compound, symmetry, theory, mean density of states in a window of roughly ±0.2 eV centred on EF [states/eV per atom]
BaAs2, P6/mmm, PBE+D3, 0.476